Calculated properties

Within PET-OMat-S (machine-learned potential), CdMgSi2Sb2P2 [C2] is found to have a formation energy of -0.1 eV per atom.
Al5As3Se3 [Pmm2] was studied in HSE06, where its formation energy equals -0.8 eV per atom.